formula  symmetry  system  functional  remark  result
molybdenum ditelluride (MoTe2)  -  neutral missing Mo atom (VMo) in a sheet, 36-site supercell  GGA-PBEsol  -  work function 4.54 eV
cesium hexabromoselenate (Cs2SeBr6)  Fm-3m, No. 225  (111) slab, 18.5 Å thick  r²SCAN  -  calculated smallest direct gap 2.197 eV
iron lead tantalum oxide FePb2TaO6  Fm-3m, No. 225  -  GGA-PBE  -  lattice constant a 8.077 Å; density 9.419 g/cm³; mean distance to the nearest neighbour 2.176 Å; mean distance from Pb to its 12 nearest neighbours 2.856 Å
carbon (C)  C2/m, No. 12  neutral interstitial H atom (H_i), 36-site supercell  SCC-DFTB+LJ (tight binding)  -  calculated gap between filled and empty levels 0.019 eV
hafnium zirconium carbide HfZrC2  P4/nmm, No. 129  (100) slab, 6.6 Å thick  PET-OMAD-S (machine-learned potential)  -  surface energy 3.43 J/m²
MoWSe2Te2  P-6m2, No. 187  Fe substitutional on Mo (FeMo), on 1 of 4 sublattice sites  rev-vdW-DF2  -  net spin moment of the cell 2.001 μB; largest spin moment on one atom 2.017 μB
hafnium zirconium nitride HfZr5N8  R-3m, No. 166  -  LDA  doubtful: it includes the strain energy of another functional's geometry  energy of mixing from Hf3N4 and Zr3N4 in the Fd-3m structure -2.603 meV/atom
Na-Cd-Pb compound Na2CdPb  F-43m, No. 216  neutral Pb-on-Cd antisite defect (PbCd), 32-site supercell  PBE+D3(BJ)  -  density of states within about 0.4 eV of the Fermi level 0.260 states/eV per atom